compound, symmetry, system, theory, conduction-band effective mass [m0]
Na2ZnBr4, Cmmm, "+2% biaxial strain in the (001) plane, other dimensions held", DFT-PBEsol, 0.37